Simulation summary

Ru [P63/mmc], cleavage along a (0001) plane doped with Co at Ru sites, Co areal density 15.79 nm⁻², i.e. 1 per 2D primitive cell, uncharged cell, interlayer spacing 2.13 Å at the cut
functional: RPBE on rescaled r2SCAN geometries
remark: not checked against measurements
change in the rigid work of separation per Co atom (from the pure crystal's): -0.29 eV
peak traction (in rigid separation, estimated at r2SCAN's peak opening): 29.0 GPa
relative change in the peak traction (from the pure crystal's, estimated at r2SCAN's peak opening): -15.1 %